Task: estimate the LDA on r2SCAN+rVV10 geometries result for an isolated slab with 8 metal-atom layers built from bulk ferroelectric Pca21 Hf$_{0.5}$Zr$_{0.5}$O$_{2}$ in the (011) orientation (polar axis c, Hf and Zr in alternate planes, with 1 × (O added as a peroxide) on each face per 37 Å² cell, faces named by its polarization as cut) (remark: not checked against measurements; the film left that phase as it relaxed, and what it became depends on the search).
Answer: surface excess energy per unit area relative to the parent crystal and gaseous O$_{2}$ at 0 K, averaged over both sides 1.387 J m⁻², relative energy ΔE taking the bulk m-phase (P21/c) and isolated O$_{2}$ at 0 K as zero 449.0 meV per cation and vacuum level step across the film (positive-polarization side minus negative-polarization side) 0.01 eV

Task: estimate the HSE06 on r2SCAN+rVV10 geometries result for a free-standing (001) film of 6 cation layers cut from tetragonal (P42/nmc) HfO2 (indexed on a 3.6 × 3.6 × 5.2 Å cell, with 2 H2O taken up on each face per 25 Å² cell) (remark: not checked against measurements; the film left that phase as it relaxed, and what it became depends on the search).
Answer: surface excess energy per unit area relative to the parent crystal and gaseous H$_{2}$O at 0 K, averaged over both sides -0.452 J m⁻² and relative energy ΔE taking the bulk m-phase (P21/c) and isolated H$_{2}$O at 0 K as zero 35.2 meV per cation